Computed values

DFT (r2SCAN) run on ScPt2Sn (P4/mmm) finished: density of states within about 0.2 eV of the Fermi level = 0.472 states/eV per atom, mean Fermi velocity = 5.931 10⁵ m/s, Drude plasma energy (mean over directions) = 5.895 eV, Drude plasma energy (in the basal plane) = 4.917 eV, Drude plasma energy (along c) = 7.477 eV, resistivity times mean free path, ρλ (mean over directions) = 10.56 10⁻¹⁶ Ω m²